First-principles data

Crystal; Functional; Remark; Migration energy [eV]
diffusion of the pair of substitutional Al and a vacancy on Si sites in bulk fluorite NiSi2; DFT-PBEsol; not checked against measurements; 1.31